Simulation summary

HfN in Fm-3m, free-standing 0.43 nm diameter [110] nanowire, 4 atoms per repeat, as Hf2N2, 300 K, current along the wire; RPBE on rescaled r²SCAN geometries (remark: not checked against measurements); ballistic conductance G with a rigid -0.2 eV shift of the Fermi level 1.15 G₀; ballistic conductance G with a rigid -0.1 eV shift of the Fermi level 0.0398 G₀; ballistic conductance G with a rigid +0.1 eV shift of the Fermi level 0.0413 G₀; ballistic conductance G with a rigid +0.2 eV shift of the Fermi level 0.674 G₀